DFT results

r2SCAN shifted to the HSE06 gap gives Li11Nb12O36 (space group P1) a calculated blueshift of the absorption onset from the bandgap of 0.45 eV, a threshold energy for direct absorption of 10 per micrometer of 5.52 eV, a coefficient of direct absorption for 589 nm light of 0.00 per μm and a theoretical maximum power conversion efficiency of a 0.5 μm thick solar cell from direct absorption of 6.5 %.
r2SCAN+rVV10 shifted to the HSE06 gap predicts that Na4SmTm3Te8 (space group R-3m) has an ordinary index no at 589 nm (E ⊥ c) of 3.06 and a c-axis refractive index at 589 nm of 2.73.
r2SCAN+rVV10 gives CuBrCl (space group Cm) a hull distance of 3 meV/atom, a cohesion energy of 2.92 eV atom⁻¹ and a density of 4.29 g/cm³.
DFT (r2SCAN) predicts that BiCmV2O8 (space group I-4m2) has a shortest V–O bond length of 1.71 Å, a shortest Bi–O bond length of 2.39 Å and a dNN(Cm–O) of 2.39 Å.